| crystal | symmetry | case | theory | remark | result | measured |
|---|---|---|---|---|---|---|
| rutile TiO2 | - | v_{Ti}^0 center, calculated in a cell of 24 atoms | GGA-PBEsol | doubtful: the moment doesn't fit the electron count, so bands are partly filled on this k-mesh | net spin magnetization integrated over the cell 3.696 μB; maximum atom-resolved spin moment 0.586 μB | - |
| Ga2InSbAs2 (11-20) surface | P3m1 | 10.7 Å slab | PBE+D3 | - | conduction band minimum below the vacuum level 4.11 eV | - |
| 2H-SnS2 | P-3m1 | Hf substituting for Sn, under -2.4% of biaxial strain in the (0001) plane, 1 in 9 | HSEsol | - | calculated max. energy gap near EF 2.007 eV; calculated HOMO-LUMO gap 2.007 eV | SnS2 (P-3m1): band gap = 2.21 eV (single crystal, grown by chemical vapor transport) |
| ordered Bi2Te1.5S1.5 | - | sheet | LAK | - | E_vac − E_VBM 5.68 eV | - |
| Ti3IrSi4 | Pm | neutral Si vacancy (site 2 of 4), 32-atom cell, from the pure elements | PET-OMAD-S (machine-learned potential) | doubtful: the cell isn't fully relaxed | ΔEf 1.43 eV | - |
| ZrPtSi2 | Pmn21 | (100) surface, 8.1 Å film | rev-vdW-DF2 | doubtful: it includes the strain energy of another functional's geometry | E_surf 1.41 J m⁻² | - |
| AlScYN3 | P2/m | - | DFT-LDA | - | volume per atom 11.0 Å^3/atom | - |
| Mn2CoNi | P4/mmm | (110) surface, 8.1 Å film | PW91 | - | total magnetic moment per atom 2.11 μB per atom | - |
| Ag3LiO2 | Ibam | v_{Ag}^0 center (8-fold site), calculated in a cell of 24 atoms | GGA-PBE | doubtful | net spin magnetization integrated over the cell 0.262 μB; maximum atom-resolved spin moment 0.035 μB | - |
| PtSnS2Se2 | P2/m | sheet, 2L | PBE+D3(BJ) | - | mean nearest-neighbour distance 2.474 angstrom; separation of the outermost nuclei along the surface normal 8.318 angstrom; average layer-to-layer distance 5.439 angstrom | - |
| NiCoAs2 (11-20) surface | P-3m1 | 5.4 Å slab | GGA-PBE | - | mean nearest-neighbour distance 2.307 angstrom; film thickness measured between the outermost atomic centers 3.681 angstrom; smallest interatomic separation 2.260 angstrom | - |
| NiPdSi2 | Pmn21 | - | GGA-PBEsol | - | mean density of states in a window of roughly ±0.2 eV centred on EF 0.248 states/eV per atom; GH 72.79 GPa; E_VRH 191.9 GPa | - |